Computed values

When GaAl3Sb4 [Pmm2] is calculated with DFT (LDA), the formation energy is -0.18 eV/atom.